First-principles data

* BaCu₂Sb₃ [I4/mmm]: r2SCAN+rVV10 absorptive part of the interband relative permittivity at 3 eV 9.5, absorptive part of the interband relative permittivity at 5 eV 8.2
* Cs₂RbCdF₆ [Fm-3m]: r2SCAN absorptive part of the interband relative permittivity at 3 eV 0.00, absorptive part of the interband relative permittivity at 5 eV 0.00
* Ba₃Ni₂Zn₄ [C2/m]: r2SCAN absorptive part of the interband relative permittivity at 3 eV 7.2, absorptive part of the interband relative permittivity at 5 eV 3.7
* BaAg2Zn5 [Immm]: r2SCAN absorptive part of the interband relative permittivity at 0.5 eV 98, absorptive part of the interband relative permittivity at 0.75 eV 63, absorptive part of the interband relative permittivity at 1 eV 46, absorptive part of the interband relative permittivity at 1.25 eV 35, absorptive part of the interband relative permittivity at 1.5 eV 29, absorptive part of the interband relative permittivity at 2 eV 16